First-principles data

Calculations on CaLi (Pm-3m) with GGA-PBE yield a volume of 31 Å³ per atom.